Computed values

cobalt disilicide (CoSi2) (Fm-3m), substrate-free layer, 3.07 nm thick, parallel to the (111) plane, 30-atomic-layer slab, Si-terminated on both sides, unrelaxed spacing of 0.77 Å to the subsurface Co layer, ordered N adlayer (8.2 atoms/nm²) on the top surface, T = 300 K, transport along [10-1], projected onto atomic spheres / r²SCAN (remark: the adsorbed layer is unstable against desorbing as molecules) / fraction of the ballistic conductance carried by layer 6 from the top (Si) 1.0 % / fraction of the ballistic conductance carried by layer 7 from the top (Si) 1.0 % / fraction of the ballistic conductance carried by layer 8 from the top (Co) 7.4 % / fraction of the ballistic conductance carried by layer 9 from the top (Si) 1.0 % / fraction of the ballistic conductance carried by layer 10 from the top (Si) 1.0 % / fraction of the ballistic conductance carried by layer 11 from the top (Co) 7.3 %
gaseous Rh(SiH2Cl)(MeCp)Cl / ωB97X-D3(BJ) / μ 5.93 D
free pair of neutral zinc and selenium atoms, most stable electronic state found, plus sign indicates excess positive charge on the Se side / scalar-relativistic r²SCAN / permanent dipole moment (PDM) at R = 0.25 Å 4.39 D / permanent dipole moment (PDM) at R = 0.3 Å 0.42 D / permanent dipole moment (PDM) at R = 0.35 Å 0.46 D / permanent dipole moment (PDM) at R = 0.4 Å 0.62 D / permanent dipole moment (PDM) at R = 0.45 Å 2.92 D / permanent dipole moment (PDM) at R = 0.5 Å 1.81 D
Mo in place of one Cu atom 1.0 Å below the Al-terminated θ-CuAl2(001) surface / BEEF-vdW on rescaled rev-vdW-DF2 geometries (remark: the same calculation in rev-vdW-DF2 missed its lab check on pure metals) / substitutional formation energy E_form (Mo supplied by solid molybdenum, Cu removed to solid copper) 0.67 eV / segregation energy E_seg with respect to the same type of site at a depth of 3.5 Å (negative if this site is favoured) -0.54 eV
gas-phase Cl-loss channel [HfCl3Br]⁺ → [HfCl2Br]⁺ + Cl / ωB97M-V//ωB97X-D3(BJ) (remark: not checked against measurements) / dissociation energy D_0 2.06 eV
gaseous ZnEt(NEt2), name: (diethylamido)(ethyl)zinc / ωB97X-D3(BJ) / net atomic charge of zinc in the Hirshfeld scheme 0.47 e / charge on the ethyl moiety from Hirshfeld population analysis -0.22 e / Hirshfeld charge of the diethylamido group -0.25 e
the aqueous conversion of [Ga(C2H8N2)2(H2O)2]³⁺ (octahedral, singlet, ligand bound by 4 amine N) to [Ga(C2H9N2)2(OH)2(H2O)]³⁺ (trigonal bipyramidal, singlet, ligand bound by 2 amine N, protonated at amine N ×2), balanced by liquid water; ligand, in any protonation state: ethylenediamine / PBE0-D3(BJ)/SMD//B3LYP-D4 with no outer waters (remark: not checked against measurements) / ΔG° at 25 °C 26.7 kJ mol⁻¹
carbon (C) (Fd-3m), CTB on (111) / r²SCAN (remark: not checked against measurements) / fault energy per unit area 122 mJ/m² / unrelaxed fault energy 149 mJ/m²
amorphous indium gallium zinc oxide with an atomic ratio of In:Ga:Zn = 10:1:1, H atom (of a hydroxyl; nearest O at 0.986 and 2.76 Å; its O has In at 2.15 Å (which has 5 O), In at 2.17 Å (6 O), In at 2.35 Å (5 O)) at interstitial H (charge -1; as a hydroxyl; nearest metals In at 2.4 Å, In at 2.5 Å, In at 2.6 Å, In at 2.7 Å and In at 2.9 Å) / HSE06 on r²SCAN geometries (remark: such values missed their lab check, which had only other elements; a learned potential made the glass; the structure isn't a minimum in HSE06; it may ionize in a larger cell; metals trap two of the electrons, and in HSE06 such forms are almost never as stable as charge +1; includes a lasting rearrangement of the glass) / ²H QCC (C_Q) 0.238 MHz / quadrupole asymmetry parameter η 0.07
a-Al2O3 on (-201)-oriented β-Ga2O3, O atom (bonded to 1 Al at 1.81 Å and 3 Ga at 2.02 to 2.12 Å; 1.3 Å into the β-Ga2O3 from the interface) in a stack / HSE (remark: one small model of the interface; the glass has partly ordered) / ground-state intrinsic atomic orbital (IAO) charge on the oxygen atom -0.79 e
gas-phase reaction Ga(OtBu) → Ga + OtBu / a collision-limit estimate on ωB97M-V//PBE0-D3(BJ) (remark: not checked against measurements) / log10(k∞,max/s⁻¹) at 200 °C -28.0 / log10(k∞,max/s⁻¹) at 300 °C -20.2 / log10(k∞,max/s⁻¹) at 400 °C -14.8
α-quartz silica, C–As complex (C_Si–As_Si), spin-1/2 center with charge 0 and roughly C1 symmetry / DD-PBE0 on HSE06 geometries (remark: this charge is never the stable one) / summed spin population Σρ(As) 0.39 electrons / summed spin population Σρ(C) 0.00 electrons / summed spin population Σρ(O) 0.60 electrons / summed spin population Σρ(Si) 0.01 electrons
O-vacancy defect near the interface of an amorphous HfO2 film on amorphous SiO2, 5.4 Å into the amorphous SiO2 from interface 1, total charge 0, reaction: Si-Si + H2 → Si-H + H-Si / HISS (remark: one path at one site in one model; not checked against measurements) / initial-state energy on the reaction path, measured from the bare neutral site and isolated H2 -0.02 eV / saddle-point energy relative to the neutral site and H2 at infinite separation 3.49 eV
the reaction CHCHCCHCHC* → CCHCHCCHC* + H* on Ru(10-11) / rev-vdW-DF2 / C-H bond length in the transition state (breaking bond) 1.54 Å / magnitude of the TS imaginary frequency with the slab atoms held fixed 865 1/cm / net adsorbate charge at the transition state from Bader analysis -1.42 e / ZPE correction to E_a,fwd -0.13 eV
aluminum antimonide (AlSb) (F-43m), carbon replacing aluminum at the intrinsic stacking fault on the (111) plane, net charge +1, measured from its energy in the bulk on whichever side of the polar fault is lower in energy / r²SCAN (VASP) (remark: not checked against measurements; uncertain by about 0.005 eV from the potential step across the fault) / segregation energy in a hexagonally stacked layer 0.5 Å from the fault centre towards the cation face 0.018 eV / relative energy of the site in a hexagonally stacked layer 3.1 Å from the fault centre towards the anion-terminated face 0.054 eV / site energy ΔE in a cubic stacking environment, 4.0 Å from the centre of the planar defect towards the cation-terminated face -0.017 eV / site energy ΔE in a cubic stacking environment, 11.2 Å from the centre of the planar defect towards the cation-terminated face 0.001 eV
reaction CH3C* → CH3* + C* on Si-terminated ZrSi2(021) (axes c < a < b) / rev-vdW-DF2 (remark: this method missed its lab check) / reaction barrier measured from the adsorbed reactant 1.54 eV